{"compound": "Li3TlTe3", "space_group": "Pm-3m", "system": "Sn_Tl, 1 in every 8 substituted", "method": "PBE", "remark": "doubtful", "energy of substitution [eV]": -0.79}
{"compound": "cubic perovskite lead titanate", "method": "PBEsol", "theoretical band gap [eV]": 1.61}
{"compound": "BN", "system": "(110) film, about 8 Å thick, with In for the outermost B", "method": "PBE", "average DOS within approximately ±0.2 eV of the Fermi level [states/eV per atom]": 0.259}
{"compound": "WTe2 (tungsten ditelluride)", "system": "P_Te in a sheet, 1 in every 24 substituted", "method": "PBE", "remark": "doubtful", "vacuum work function [eV]": 4.74}